Calculated properties

1. PuAl<sub>3</sub> in R-3m: r²SCAN magnitude of the Pu spin magnetic moment with spin-orbit coupling 4.68 μB